Formula; Space group; Case; experimental value; Method; Remark; Result
Cu3Zn; R-3m; (11-20) surface, 6.4 Å film; -; DFT-PBE; -; density of states N(E) averaged over approximately EF ± 0.2 eV 0.375 states/eV per atom
InTe; -; (110) film, about 11 Å thick, with Pb for the outermost In; -; DFT-PBE; -; work function 3.96 eV
Ga₂InN₃; #156; V_Ga⁰ (site 2 of 2), vs. pure elements, 24 atoms/cell; -; DFT (LDA); doubtful: it includes the strain energy of another functional's geometry; E_form 7.15 eV
TiMoRe₂(110) slab; #225; slab thickness = 11.0 Å; -; DFT-PBEsol; -; density of states N(E) averaged over approximately EF ± 0.2 eV 0.896 states/eV per atom
WGeSi; -; (110) slab, roughly 14 Å in thickness, outermost Ge sites occupied by Ti; -; DFT-PBE; -; magnetic moment per atom 0.12 μB/atom
dhcp Al; -; V_Al⁰ (site 2 of 2), vs. pure elements, 48 atoms/cell; -; DFT-PBE; -; E_form 0.58 eV
TiAsCl; P3m1; neutral As vacancy, under +1% of biaxial strain in the (0001) plane, 27-atom cell, from the pure elements; -; PBE+D3(BJ); -; E_form 2.06 eV
Ni₃GeSi₂; #59; -; -; MACE-MPA-0 (machine-learned potential); -; volume 12.1 Å³ per atom
Li₂IrReO₆; #146; Oᵢ⁰, cell size N_atoms = 40; -; DFT-PBEsol; -; largest host-atom relaxation distance 0.678 Å
monoclinic GaTe; #12; freestanding sheet, number of layers: 1; GaTe (C2/m): ionisation energy 4.95 eV; PBE+D3; -; IP 4.93 eV
AlB2-type ThAl₂(112̄0) slab; -; slab thickness = 6.6 Å; -; BLYP; -; density of states N(E) averaged over approximately EF ± 0.2 eV 1.017 states/eV per atom
AlBN₂(010) slab; #26; slab thickness = 15.1 Å; -; vdW-DF; -; electron affinity (EA) 3.06 eV